{"compound": "La2O3 (0001) facet (hexagonal phase, hydroxylated with OH, rearranged) with Cl in place of OH at an areal density of 0.8 nm⁻²", "system": "reaction OH(surface) + 1/2 Cl2(g) → Cl(surface) + 1/2 O2(g) + 1/2 H2(g), periodic surface cell, 1.20 nm² in area", "method": "rev-vdW-DF2//r2SCAN+rVV10", "remark": "not checked against measurements", "average reaction energy from zero to this coverage [eV]": 0.26}
{"compound": "initially bare Si0.5Ge0.5(100), with buckled dimers (p(2×2)), after adsorbing 4.9 Br per nm²", "system": "reaction Br(g) → Br(surface), periodic surface cell, 1.23 nm² in area", "method": "HSE06//r2SCAN+rVV10", "remark": "r2SCAN+rVV10 missed its lab check on metals; one random arrangement of the alloy", "average reaction energy from zero to this coverage [eV]": -3.15}
{"compound": "N-adsorbed Mo(110) (θ = 1.2 N/nm², initially adsorbate-free surface)", "system": "reaction N(g) → N(surface), periodic surface cell, 0.84 nm² in area", "method": "rev-vdW-DF2//r2SCAN+rVV10", "remark": "r2SCAN+rVV10 missed its lab check", "average reaction energy from zero to this coverage [eV]": -6.85}
{"compound": "Si(111) with one H on every top Si atom after H→Cl exchange of 2.6 per nm²", "system": "reaction H(surface) + HCl(g) → Cl(surface) + H2(g), periodic surface cell, 1.15 nm² in area", "method": "rev-vdW-DF2//r2SCAN+rVV10", "remark": "r2SCAN+rVV10 missed its lab check on metals", "average reaction energy from zero to this coverage [eV]": -0.88, "incremental reaction energy, averaged from 0.9 per nm² up to this coverage [eV]": -0.87}
{"compound": "α-cristobalite SiO2(101) with 4.9 single silanols per nm², after replacing 0.6 OH per nm² by F", "system": "reaction OH(surface) + HF(g) → F(surface) + H2O(g), periodic surface cell, 1.63 nm² in area", "method": "rev-vdW-DF2//r2SCAN+rVV10", "remark": "not checked against measurements", "average reaction energy from zero to this coverage [eV]": -0.31}
{"compound": "HF-adsorbed bixbyite Y2O3(111) (6.2 HF/nm², initially bare)", "system": "reaction HF(g) → HF(surface, split or whole), periodic surface cell, 1.94 nm² in area", "method": "r2SCAN+rVV10", "remark": "not checked against measurements; a rebuilt layer, which a real surface needn't reach", "average reaction energy from zero to this coverage [eV]": -2.41, "incremental reaction energy, averaged from 4.6 per nm² up to this coverage [eV]": -1.89}
{"compound": "hydroxylated monoclinic HfO2 (-111) slab, 2.3 terminal OH and 2.3 bridging OH per nm², 3.1 OH per nm² replaced by Br", "system": "reaction OH(surface) + 1/2 Br2(g) → Br(surface) + 1/2 O2(g) + 1/2 H2(g), periodic surface cell, 1.31 nm² in area", "method": "r2SCAN+rVV10", "remark": "not checked against measurements", "average reaction energy from zero to this coverage [eV]": 1.48}
{"compound": "initially bare Ir(111), after adsorbing 1.3 Br per nm²", "system": "reaction 1/2 Br2(g) → Br(surface), 0.76 nm² cell", "method": "RPBE//r2SCAN+rVV10", "remark": "r2SCAN+rVV10 missed its lab check", "average reaction energy from zero to this coverage [eV]": -1.24}
{"compound": "hydroxylated bixbyite In2O3(111), with 3.4 bridging OH per nm², after replacing 0.6 OH per nm² by Br", "system": "reaction OH(surface) + HBr(g) → Br(surface) + H2O(g), periodic surface cell, 1.78 nm² in area", "method": "r2SCAN+rVV10", "remark": "not checked against measurements", "average reaction energy from zero to this coverage [eV]": -1.28}
{"compound": "initially bare cubic TaN(100), after replacing 7.8 N per nm² by O", "system": "reaction N(surface) + H2O(g) + 1/2 H2(g) → O(surface) + NH3(g), periodic surface cell, 0.77 nm² in area", "method": "rev-vdW-DF2//r2SCAN+rVV10", "remark": "not checked against measurements; a rebuilt layer, which a real surface needn't reach; the starting surface has a lower form", "average reaction energy from zero to this coverage [eV]": -0.84, "incremental reaction energy, averaged from 5.2 per nm² up to this coverage [eV]": -1.20}
{"compound": "initially bare Al(110), after adsorbing 1.1 I per nm²", "system": "reaction 1/2 I2(g) → I(surface), 0.90 nm² cell", "method": "rev-vdW-DF2//r2SCAN+rVV10", "remark": "r2SCAN+rVV10 missed its lab check", "average reaction energy from zero to this coverage [eV]": -1.59}
{"compound": "initially bare amorphous InGaZnO4, after replacing 0.9 O per nm² by 2 Cl each", "system": "reaction O(surface) + Cl2(g) → 2 Cl(surface) + 1/2 O2(g), 1.16 nm² cell", "method": "r2SCAN+rVV10", "remark": "not checked against measurements; one patch of a glass that a learned potential made", "average reaction energy from zero to this coverage [eV]": -2.49}
{"compound": "O-adsorbed Cu(110) (θ = 8.4 O/nm², initially adsorbate-free surface)", "system": "reaction 1/2 O2(g) → O(surface), periodic surface cell, 0.72 nm² in area", "method": "rev-vdW-DF2//r2SCAN+rVV10", "remark": "r2SCAN+rVV10 missed its lab check; a rebuilt layer, which a real surface needn't reach", "average reaction energy from zero to this coverage [eV]": -1.87, "incremental reaction energy, averaged from 5.6 per nm² up to this coverage [eV]": -1.70}
{"compound": "Ru(0001) with O preadsorbed in 25% of the hcp hollows (2×2) after an uptake of 7.9 × 10¹⁴ Cl atoms/cm²", "system": "reaction Cl(g) → Cl(surface), periodic surface cell, 1.01 nm² in area", "method": "rev-vdW-DF2//r2SCAN+rVV10", "remark": "r2SCAN+rVV10 missed its lab check", "average reaction energy from zero to this coverage [eV]": -3.29}
{"compound": "rearranged OH-terminated amorphous Al2O3 with 0.9 OH/nm² replaced by F", "system": "reaction OH(surface) + 1/2 F2(g) → F(surface) + 1/2 O2(g) + 1/2 H2(g), periodic surface cell, 1.11 nm² in area", "method": "rev-vdW-DF2//r2SCAN+rVV10", "remark": "not checked against measurements; one patch of a glass that a learned potential made", "average reaction energy from zero to this coverage [eV]": -0.84}
{"compound": "hydroxylated wurtzite ZnO(0001), with 5.6 bridging OH per nm², after replacing 5.5 OH per nm² by Cl", "system": "reaction OH(surface) + HCl(g) → Cl(surface) + H2O(g), 1.08 nm² cell", "method": "RPBE//r2SCAN+rVV10", "remark": "not checked against measurements; the polar slab has an unscreened field", "average reaction energy from zero to this coverage [eV]": -0.87, "incremental reaction energy, averaged from 3.7 per nm² up to this coverage [eV]": -0.62}
{"compound": "surface formed by adsorbing HF on bare MgO(100) at an areal density of 11.4 nm⁻²", "system": "reaction HF(g) → HF(surface, split or whole), periodic surface cell, 1.41 nm² in area", "method": "rev-vdW-DF2//r2SCAN+rVV10", "remark": "not checked against measurements; a rebuilt layer, which a real surface needn't reach", "average reaction energy from zero to this coverage [eV]": -1.58, "incremental reaction energy, averaged from 8.5 per nm² up to this coverage [eV]": -1.30}
{"compound": "initially bare Pt(111), after adsorbing 5.0 Br per nm²", "system": "reaction 1/2 Br2(g) → Br(surface), 0.80 nm² cell", "method": "RPBE//r2SCAN+rVV10", "remark": "r2SCAN+rVV10 missed its lab check; r2SCAN+rVV10's magnetism here may be an artefact", "average reaction energy from zero to this coverage [eV]": -0.84, "incremental reaction energy, averaged from 3.7 per nm² up to this coverage [eV]": -0.80}
{"compound": "MoS2 monolayer after replacement of 5.7 S/nm² with 2 O per S", "system": "reaction S(surface) + 2 H2O(g) → 2 O(surface) + H2S(g) + H2(g), periodic surface cell, 1.40 nm² in area", "method": "RPBE//r2SCAN+rVV10", "remark": "not checked against measurements; a rebuilt layer, which a real surface needn't reach", "average reaction energy from zero to this coverage [eV]": 2.59, "incremental reaction energy, averaged from 2.9 per nm² up to this coverage [eV]": 2.18}
{"compound": "initially bare Pd(111), after adsorbing 15.3 H per nm²", "system": "reaction 1/2 H2(g) → H(surface), 0.79 nm² cell", "method": "r2SCAN+rVV10", "remark": "this method missed its lab check; its electronic state is in doubt; r2SCAN+rVV10's magnetism here may be an artefact", "average reaction energy from zero to this coverage [eV]": -0.57, "incremental reaction energy, averaged from 11.5 per nm² up to this coverage [eV]": -0.50}
{"compound": "initially clean InP(110) after adsorption of 4.1 F atoms per nm²", "system": "reaction HF(g) → F(surface) + 1/2 H2(g), periodic surface cell, 1.47 nm² in area", "method": "RPBE//r2SCAN+rVV10", "remark": "r2SCAN+rVV10 missed its lab check on metals; a rebuilt layer, which a real surface needn't reach", "average reaction energy from zero to this coverage [eV]": -0.33}
{"compound": "AlN(0001), with NH2 on three in four of the top Al atoms and NH3 on the rest, after replacing 6.0 NH2 per nm² by F", "system": "reaction NH2(surface) + HF(g) → F(surface) + NH3(g), 1.00 nm² cell", "method": "RPBE//r2SCAN+rVV10", "remark": "not checked against measurements; the polar slab has an unscreened field", "average reaction energy from zero to this coverage [eV]": -1.74, "incremental reaction energy, averaged from 3.0 per nm² up to this coverage [eV]": -1.64}
{"compound": "rearranged form of bare β-Ga2O3(010), after adsorbing 2.9 HBr per nm²", "system": "reaction HBr(g) → HBr(surface, split or whole), 1.37 nm² cell", "method": "HSE06//r2SCAN+rVV10", "remark": "not checked against measurements", "average reaction energy from zero to this coverage [eV]": -2.38, "incremental reaction energy, averaged from 0.7 per nm² up to this coverage [eV]": -2.39}
{"compound": "originally adsorbate-free β-Si3N4(10-10) with 4.5 × 10¹⁴ N atoms/cm² each replaced by 3 F", "system": "reaction N(surface) + 3 HF(g) → 3 F(surface) + NH3(g), periodic surface cell, 1.32 nm² in area", "method": "RPBE//r2SCAN+rVV10", "remark": "not checked against measurements; a rebuilt layer, which a real surface needn't reach", "average reaction energy from zero to this coverage [eV]": -5.39, "incremental reaction energy, averaged from 3.0 per nm² up to this coverage [eV]": -5.15}
{"compound": "anatase TiO2(101) with 3.4 HF per nm² adsorbed on the clean surface", "system": "reaction HF(g) → HF(surface, split or whole), periodic surface cell, 1.16 nm² in area", "method": "r2SCAN+rVV10", "remark": "not checked against measurements; a rebuilt layer, which a real surface needn't reach", "average reaction energy from zero to this coverage [eV]": -1.37, "incremental reaction energy, averaged from 2.6 per nm² up to this coverage [eV]": -1.40}
{"compound": "initially clean TiN(100) after adsorption of 2.8 O atoms per nm²", "system": "reaction 1/2 O2(g) → O(surface), periodic surface cell, 0.71 nm² in area", "method": "r2SCAN+rVV10", "remark": "not checked against measurements; a rebuilt layer, which a real surface needn't reach", "average reaction energy from zero to this coverage [eV]": -3.12, "incremental reaction energy, averaged from 1.4 per nm² up to this coverage [eV]": -2.98}
{"compound": "initially clean RuAl(110) after adsorption of 1.0 O atoms per nm²", "system": "reaction H2O(g) → O(surface) + H2(g), periodic surface cell, 1.00 nm² in area", "method": "RPBE//r2SCAN+rVV10", "remark": "r2SCAN+rVV10 missed its lab check; r2SCAN+rVV10's magnetism here may be an artefact", "average reaction energy from zero to this coverage [eV]": -0.23}
{"compound": "initially bare Au(100), after adsorbing 0.7 Br per nm²", "system": "reaction HBr(g) → Br(surface) + 1/2 H2(g), 1.34 nm² cell", "method": "r2SCAN+rVV10", "remark": "this method missed its lab check", "average reaction energy from zero to this coverage [eV]": -1.02}
{"compound": "initially bare GaN(10-10), after replacing 4.1 N per nm² by 3 Cl each", "system": "reaction N(surface) + 3/2 Cl2(g) → 3 Cl(surface) + 1/2 N2(g), 0.99 nm² cell", "method": "rev-vdW-DF2//r2SCAN+rVV10", "remark": "not checked against measurements; a rebuilt layer, which a real surface needn't reach", "average reaction energy from zero to this coverage [eV]": -5.09}
{"compound": "hydroxylated monoclinic ZrO2(-111), with 4.5 bridging OH per nm², after replacing 3.0 OH per nm² by F", "system": "reaction OH(surface) + 1/2 F2(g) → F(surface) + 1/2 O2(g) + 1/2 H2(g), periodic surface cell, 1.33 nm² in area", "method": "RPBE//r2SCAN+rVV10", "remark": "not checked against measurements", "average reaction energy from zero to this coverage [eV]": -0.92}